Calculations on Te-doped BAs (F-43m, 3.12% of As sites substituted, 1.1×10²¹ cm⁻³) (periodic neutral impurities, r2SCAN lattice of the undoped host, spin-orbit coupling neglected) with r2SCAN (remark: not checked against measurements) yield a Fermi level above the conduction band edge (undoped host with as many electrons in jellium) of 0.301 eV.
Calculations on the band of the O-H stretch of OH bonded to Si (one mode per cell) at the reacting site before the step Mg-O-H* + HfCl4 → Mg-O-HfCl3* + HCl (earlier: MgCp2 binds at O-H and loses Cp as CpH, then H2O replaces the grafted group's Cp with OH, releasing CpH) on α-cristobalite SiO2(101) with a single-silanol density of 4.9 nm⁻² (1.6 nm² surface cell) with rev-vdW-DF2 (remark: other bonds also changed, which the equation doesn't show) yield a mean length of the stretching bonds of 0.975 Å.